Calculated properties

InGaBi2 (space group P42/nmc), (001) surface, 4.9 Å film; DFT-PBE; avg. NN distance r_NN: 3.041 Å; film thickness (nucleus to nucleus): 3.661 Å; minimum distance between any two atoms: 3.041 Å
MgO2Pb (space group #129); PBE+D3; computed min. direct gap: 1.730 eV